amorphous InGaZnO4 with 6.9 OH groups/nm², surface Zn atom (bonded to 4 O; 2.6 Å below the adsorbate-free surface's top heavy atom) beside the adsorbed product of the step O-H* + O-AlCl2* → (O)2AlCl* + HCl (earlier: AlCl3 monomer binds at O-H and loses Cl as HCl), coverage 0.86 per nm² | r²SCAN+rVV10 (remark: one small patch, and a learned potential made the glass; the surface is metastable, as it has a lower form; the product may have lower forms) | shortest bond length Zn-O 1.92 Å | longest bond length Zn-O 1.99 Å
pristine (10-10)-oriented slab of wurtzite-phase ZnO, surface Zn atom (bonded to 3 O, and to N of the adsorbate; 0.3 Å above the adsorbate-free surface's top heavy atom) beside the adsorbed product of the step SiH2(NEt2)2 → SiH2(NEt2)* + NEt2*, coverage 0.75 per nm² | r²SCAN+rVV10 (remark: the product may have lower forms) | shortest bond length Zn-O 1.96 Å | longest bond length Zn-O 2.25 Å | bond length Zn-N (to the adsorbate) 2.09 Å